| Compound | Symmetry | Theory | Remark | InSe–GaSe mixing energy (Fm-3m endmembers as reference) [meV per atom] |
|---|---|---|---|---|
| ordered In0.5Ga0.5Se | P4/mmm, no. 123 | AM05 | doubtful: it includes the strain energy of another functional's geometry | 18.46 |